Within RPBE, Ti at the coincidence interface of Ru(0001) with Ti(0001) (one solute atom per 1.01 nm², with Ti strained 2.2% and 2.2% to fit a 16:13 surface-cell match at 13.9° rotation) (remark: the same calculation in r2SCAN missed its lab check; an idealized interface, with no sites tried inside the Ti; the conductor would break within itself first) is found to have a Rice-Wang change in the work of separation per solute atom (negative if embrittling) (solute on the Ti fracture surface) of 2.10 eV.
Within optB88-vdW//rev-vdW-DF2, Mo((CH3)3CN)(N(CH3)2)2 adsorbed on Si-terminated hexagonal MoSi2(10-11) (remark: the same calculation in rev-vdW-DF2 missed its lab check) is found to have a formation energy (against Mo(s), CH4(g), NH3(g) and H2(g)) of 4.75 eV.